Computed values

- silicon (100) surface in the 2×1 reconstruction with one hydrogen atom bonded to each dimer atom, Cl atom (bonded to Mo; Cl-Mo 2.25 Å; one of 2 alike) of intact adsorbed MoOCl4, coverage 0.85 per nm²: r2SCAN on r2SCAN+rVV10 geometries (remark: partly dissociated, with a bond stretched by over 18%; at best metastable, as a reacted form is lower; a bond of the surface opens; less sure, as electrons probably drifted into a level that the hole pulls down) Bader charge of Cl (with the core hole, counting its charge) 0.11 e, adsorbate's gain of Bader electrons with the core hole (which overstates the charge transfer) 0.19
- clean monoclinic HfO2(001) surface, etch step Br2(g) → Br (on 1 Hf and 1 O) + Br (on 2 Hf), with the surface's Hf-O formed, and Hf-O parted (Br2 breaking its Br-Br bond), 1.06 nm² cell: RPBE//r2SCAN+rVV10 (remark: not checked against measurements; a higher saddle may lie on the way; the saddle covers only a later part of the step; the surface is metastable, as it has a lower form) activation barrier (from the adsorbed state) 0.38 eV, transition-state energy (relative to the separated reactants) 0.04 eV
- V_O carrying 2 extra F atoms near the amorphous Al2O3/single-layer MoS2 interface, 1.5 Å into the amorphous Al2O3 from interface 1: HISS (remark: one site in one model; not checked against measurements) binding energy (positive if bound) relative to 2 free F atoms (charge 0 before and after) 12.58 eV
- Ni2Si [Pnma], dissolved Sn, rich limits set by the pure elements or spontaneous vacancies, ignoring other compounds: DFT (r2SCAN) (remark: this method missed its lab check; this route is in doubt) equilibrium activation energy of diffusion by Ni vacancies, from its most stable site (Ni-rich) 5.38 eV, equilibrium activation energy of diffusion by Ni vacancies, from its most stable site (Si-rich) 2.22 eV
- gaseous MgI2, name: magnesium diiodide: binary-encounter-Bethe (BEB) theory on G0W0 levels//ωB97X-D3(BJ) (remark: not checked against measurements) electron energy at the peak of the ionization cross section 50 eV
- Pt_Se defect in a free-standing InSe monolayer: r2SCAN+rVV10 (remark: such values missed their lab check) transition level above valence band (0/-1) 2.42 eV, transition level below conduction band (0/-1) -0.35 eV, transition level relative to the vacuum level (0/-1) -3.85 eV
- CH3CNCH3 adsorbed on the Al/Cu-terminated (101) surface of θ-CuAl2: r2SCAN+rVV10//rev-vdW-DF2 (remark: the same calculation in rev-vdW-DF2 missed its lab check) formation energy (against CH4(g), NH3(g) and H2(g)) 2.78 eV
- bare Mo(110), surface Mo atom (bonded to H and 10 Mo, and to Si of the adsorbate; level with the adsorbate-free surface's top heavy atom; one of 2 alike) beside reacted SiH2(NEt2)2 (split into C8H21N2Si (on Mo) and H (on Mo)), coverage 0.65 per nm²: PBEsol ΔSCF on r2SCAN+rVV10 geometries (remark: its lab check passed, but had no case like this; other products may be lower) core-level Mo 3d5/2 binding energy (from the Fermi level, calibrated to one measured line) 227.57 eV, core-level Mo 3d5/2 binding-energy shift (relative to the substrate's own line) -0.33 eV
- zinc-blende InP [F-43m], Si(In)–V(In), charge -1, C1 symmetry, local vibrational mode: the 2nd highest of 7: DFT (r2SCAN) (remark: a nearby empty level may soften the modes too much) isotope shift of the harmonic wavenumber (³⁰Si in place of ²⁸Si at the defect's Si) -7.4 cm-1
- amorphous SiO2 with 4.1 F/nm², ligand transfer F* + AlH(CH3)2 → H* + AlF(CH3)2, which hands H to a top Si atom (originally bonded to 3 O and 1 F), 1.45 nm² cell: r2SCAN+rVV10 (remark: one patch of a glass that a learned potential made; the surface is metastable, as it has a lower form) H-Si distance at the transition state (a bond that the reaction forms) 1.62 Å, Al-F distance at the transition state (a bond that the reaction forms) 1.83 Å, Al-H distance at the transition state (a bond that the reaction breaks) 1.76 Å, F-Si distance at the transition state (a bond that the reaction breaks) 1.82 Å, lower bound on the transition state's imaginary frequency 38 cm-1
- bare Ge(100), with buckled dimers (p(2×2)), surface Ge atom (bonded to 3 Ge, and to Cl of the adsorbate; 0.6 Å below the adsorbate-free surface's top heavy atom) beside intact adsorbed AlCl3, coverage 0.78 per nm²: PBEsol ΔSCF on r2SCAN+rVV10 geometries (remark: its lab check passed, but had no case like this; a 3p hole stands in for the 3d one) core-level Ge 3d5/2 binding energy (from the vacuum level of the adsorbate-free surface, calibrated to one measured line) 34.16 eV, core-level Ge 3d5/2 binding-energy shift (relative to the substrate's own line) 0.34 eV
- In solute at a Σ27 [1-10](115) symmetric tilt GB in FCC Cu, substituting for Cu 2.0 Å from the boundary plane, one solute atom per 1.00 nm²: DFT (r2SCAN) (remark: this method missed its lab check) segregation energy from a substitutional site in bulk Cu (negative if bound) -0.21 eV
- (0001) surface of β-Si3N4 with 6.0 NH2 nm⁻² and 6.0 NH nm⁻², etch step (*N)2(*NH)Si(NH2) + HCl(g) + H2O(g) → (*N)2(*NH)SiCl + H2O(g) + NH3(g) (HCl replacing NH2, with H2O as the proton's relay), 1.50 nm² cell: ωB97M-V//r2SCAN+rVV10 (remark: r2SCAN+rVV10 missed its lab check on barriers; a higher saddle may lie on the way; the saddle covers only a later part of the step; the saddle covers only part of the step) reverse barrier (from the adsorbed products) 1.58 eV
- In adatom on freestanding pristine h-BN monolayer, biaxially stretched by 4%, where it lands: r2SCAN+rVV10 (remark: this method missed its lab check) distance from the sheet's mid-plane 2.88 Å
- HCN* dissociation to CN* + H* over Si-terminated HfSi(210) (lattice constants b < c < a): r2SCAN+rVV10//rev-vdW-DF2 (remark: not checked against measurements) reaction energy (each species adsorbed separately) 0.24 eV
- Ga2O3 in the amorphous state, O atom (bonded to 3 Ga; 3.61 Å from the defect) at an O vacancy holding one H (charge +1; as H on metal; the missing O was bonded to 3 Ga; nearest metals Ga at 1.9 Å, Ga at 2.2 Å, Ga at 2.6 Å, Ga at 2.7 Å and Ga at 2.9 Å): HSE06 on r2SCAN geometries (remark: such values missed their lab check; a learned potential made the glass) quadrupole coupling C_Q of ¹⁷O 4.89 MHz
- bulk solid CoO [Fm-3m], etch reaction CoO(s) + 2 HCl(g) + NH3(g) → CoCl2(NH3)(g) + H2O(g): rev-vdW-DF2//r2SCAN+rVV10 (remark: only r2SCAN+rVV10 has a lab check's verdict) overall reaction energy per atom removed -0.68 eV
- 3C-SiC [F-43m], Cu on Si's site, 3C polytype, charge -1, spin 1, about C3v symmetry, nucleus: C with 3 Si at 1.82 Å and 1 Cu at 1.99 Å, 1.99 Å from the atom with the most spin: PBEsol on HSE06 geometries isotropic ¹³C hyperfine coupling a -0.86 MHz, axial ¹³C hyperfine coupling b (A∥ = a + 2b) -0.40 MHz, net spin on the atom (in its Voronoi cell) 0.051 electrons
- polar orthorhombic (Pca21) ZrO2 with Mg on 3.12% of the cation sites, compensating vacancies on 1.56% of the O sites and uncompensated vacancies on 1.56% of the O sites, stress-free, one quasi-random Zr31MgO62 cell, uniform polarization reversal with the polar and spacer layers swapping roles: HSE06 on r2SCAN+rVV10 geometries (remark: not checked against measurements) switching barrier 38.3 meV per formula unit
- C [Fd-3m], Al on C's site next to Be on C's site, charge 0, spin 1/2, about Cs symmetry: DD-PBE0 on HSE06 geometries net spin on all the Al atoms 0.05 electrons, net spin on all the Be atoms 0.01 electrons, net spin on all the C atoms 0.94 electrons
- amorphous InGaZnO4 with 6.9 OH/nm², band of the O-H stretch of OH bonded to Ga (one mode per cell) at the reacting site before the step O-H* + O-SiH3* → (O)2SiH2* + H2 (earlier: SiH3(NiPr2) binds at O-H and loses NiPr2 as HNiPr2), 1.2 nm² cell: DFT (PBEsol) (remark: one small patch, and a learned potential made the glass) mean length of the stretching bonds 0.972 Å
- freestanding anatase-phase (I41/amd) TiO2 nanosheet with (101) faces and 6 cation layers, 2×1 cell, bare, doped with 1 Zn for Ti and 1 O vacancy per 39 Å² cell, dopants in the middle layers: one-shot HSE06 on r2SCAN+rVV10 orbitals and geometries (remark: not checked against measurements) solution energy (taking up wurtzite ZnO and giving off rutile TiO2) 1.763 eV per Zn
- HfO4Zr [Pc], F(O)–Si(Hf), polar orthorhombic phase, Hf and Zr in alternate (001) planes, charge 0, spin 1/2, on the O site with 2 Hf and 1 Zr at a mean 2.11 Å, about C1 symmetry, nucleus: Hf with 7 O at 2.03 to 2.26 Å, 3.39 Å from the atom with the most spin: PBEsol on HSE06 geometries (remark: this charge is never the stable one) net spin on the atom (in its Voronoi cell) 0.011 electrons
- reaction Ti(N(CH3)2)2(NH)Cl* → Ti(N(CH3)2)2(HCl)N* on N/Ti-terminated TiN(100): harmonic transition-state theory on rev-vdW-DF2 (remark: this method missed its lab check on barriers; probably too high; no saddle, and the path may rise further) log10 of the forward rate constant in s⁻¹ (200 °C) -11.8, log10 of the forward rate constant in s⁻¹ (300 °C) -6.9, log10 of the forward rate constant in s⁻¹ (400 °C) -3.5